DFT results

compound  space group  functional  computed Eg [eV]
CsNa2(CO3)2  C2/m  DFT-HSE06  0.00